DFT results

1. zinc blende Si0.5Ge0.5, selenium-on-silicon substitution, an ordered alloy, net spin 1 μB at charge +1 and 0 μB at charge 0: HISS (remark: this method missed its lab check) (+/0) CTL above the VBM 1.04 eV, donor ionization energy (+/0) 0.31 eV
2. gas-phase DEA reaction SiOCl(OH) + e⁻ → SiO(OH) + Cl⁻: CCSD(T)//ωB97X-D3(BJ) (remark: not checked against measurements) 0 K thermochemical threshold energy 0.97 eV
3. HF2⁻ attack on a Si(OSiH3)2F-OSiH3 cluster representing SiO2 with Si–O bond rupture in aqueous medium, 3 further explicit waters, etchant at 1 mol/L, a second alternative to the lowest path found, associative path: ωB97M-V/C-PCM//B3LYP-D4 (remark: this method missed its lab check) activation free energy at 25 °C (largest rise from the reactants or any earlier minimum) 56.3 kJ/mol
4. Si3N4 (amorphous), one H2 molecule, at one cell's bottleneck, centred 1.38 Å from the nearest atom of the undisturbed glass, closest contact H to N 1.92 Å: transition-state theory on r2SCAN+rVV10 (remark: not checked against measurements; a learned potential made the glass; for the intact gas, which may also react with the glass; the gas reacts beyond the saddle; uncertain by an order of magnitude or more; a real film may be far more permeable) log₁₀ gas permeability in mol·m/(m²·s·Pa), that cell, dilute limit, 25 °C -62.1, log₁₀ gas permeability in mol·m/(m²·s·Pa), that cell, dilute limit, 200 °C -44.2, log₁₀ gas permeability in mol·m/(m²·s·Pa), that cell, dilute limit, 400 °C -35.2, log₁₀ gas permeability in mol·m/(m²·s·Pa), that cell, dilute limit, 900 °C -26.0
5. amorphous HfO2 with 6.7 OH per nm², reaction C6H9* + H* → BuCCH at a full inhibitor layer of 1-hexyne (bound by BuCCH + OH* → C6H9* + H2O; 5.0 per nm²), 1.19 nm² cell: transition-state theory on optB88-vdW//r2SCAN+rVV10 (remark: r2SCAN+rVV10 missed its lab check on layers' densities and losses; one patch of a glass that a learned potential made; the loss may only thin the layer; the reference surface relaxed to a lower form) log10 of the site-normalized net reaction rate in s⁻¹ at 150 °C, with competing channels neglected 7.6, log10 of the site-normalized net reaction rate in s⁻¹ at 250 °C, with competing channels neglected 8.7, log10 of the site-normalized net reaction rate in s⁻¹ at 350 °C, with competing channels neglected 9.5, log10 of the site-normalized net reaction rate in s⁻¹ at 450 °C, with competing channels neglected 10.1
6. Y-doped polar orthorhombic ZrO2 (Pca2₁) with Y on 6.25% of cation sites and charge-compensating vacancies on 1.56% of O sites, clamped to the polar phase's (001) plane at +1% biaxial strain, in its own lowest orientation, one quasi-random Zr30Y2O63 cell: r2SCAN+rVV10 (remark: not checked against measurements) film energy relative to the polar orthorhombic phase (Pca2_1) film -5.3 meV per formula unit
7. regular Al-O bond near the interface of Al2O3 on Al0.25Ga0.75N(0001), 1.6 Å into the amorphous Al2O3 from interface 1, the Ga face, (0001), of Al0.25Ga0.75N against Al2O3, total charge 0, reaction: among the atoms of Al-O + H2O, a step that breaks Ga-O, O-Al, O-Al, Al-O and O-H and forms Ga-O, Al-O, O-H, O-Al, Al-O, Al-O and Al-O: HISS (remark: one path at one site in one model; a more direct path may be much lower; not checked against measurements) E_TS − E_IS 0.66 eV, energy of the transition state relative to the final state 1.25 eV
8. Ge, complex formed by a substitutional nitrogen atom and a hydrogen interstitial defect, at the measured lattice, charge 0, C3v symmetry: DFT-r2SCAN d(H–N) at the defect (64-atom host supercell, 1 k-point) 1.058 Å, total magnetic moment (spin contribution) 0 μ_B
9. gas-phase dissociation CuCp(NMe3) → Cu(NMe3) + Cp: ωB97M-V//ωB97X-D3(BJ) (remark: not checked against measurements) ΔE_diss(0 K) 3.31 eV
10. alpha-phase Al2O3 with a clean exposed (0001) plane, ordered monolayer of the sulfonic acid C4H10O3S (R-SO3H → RSO3* + H*, R = butyl, H* on a surface anion), 5.11 molecules per nm², 1 per cell: rev-vdW-DF2 (remark: not checked against measurements) monolayer formation energy per molecule from the uncoated substrate and the vapor (negative values favorable) -2.64 eV, area-normalised energy of reaction between the uncoated substrate and the vapour (negative when exothermic) -13.5 eV/nm²
11. lone Ga atom on a substrate-free pristine hexagonal bilayer SiO2 membrane, where it lands: r2SCAN+rVV10 (remark: this method missed its lab check) magnitude of z relative to the sheet midplane 3.30 Å
12. HF2⁻-induced Si–Si cleavage of Si(SiH3)2(OH)-SiH3 in water (cluster model for Si), no further explicit waters, etchant at 1 mol/L, associative path: PBE0-D3(BJ)/SMD//B3LYP-D4 (remark: this method missed its lab check; with so few waters the separated reactants lie too high, so the etchant seems too reactive) Gibbs free energy of the reactant complex relative to the separated reactants at 25 °C 2.9 kJ/mol, ΔG‡(TS1) vs. separated reactants (Si–F formation + H transfer, 25 °C) 64.0 kJ/mol, G(adduct intermediate) − G(separated reactants) at 25 °C 29.4 kJ/mol, Gibbs free energy change from the separate reactants to transition state 2 (Si–Si bond rupture with 2 H transfers) at 25 °C 70.7 kJ/mol, G(product complex) − G(separated reactants) at 25 °C -75.0 kJ/mol